Computed values

| Compound | System | Theory | Remark | d(vacancy–nearest O) after relaxation [Å] | d(vacancy–nearest Ir) after relaxation [Å] | d(vacancy–nearest Hf) after relaxation [Å] | Distance from the moved O to the nearest Ir after relaxation [Å] |
|---|---|---|---|---|---|---|---|
| a shorted capacitor of polar (Pca21) HfO2 (001) between Ir(110) electrodes | 8 cation planes thick, fcc Ir strained to fit the film, abrupt single-domain model, polarization counted from cubic fluorite, polarized from bottom to top, with one O moved from the film's outermost layer into the electrode at the top interface, one per 79 Å², neutral cell | r²SCAN+rVV10 | not checked against measurements; an electrode reconstructed; the defect may be spread over several sites | 2.10 | 1.73 | 1.78 | 1.96 |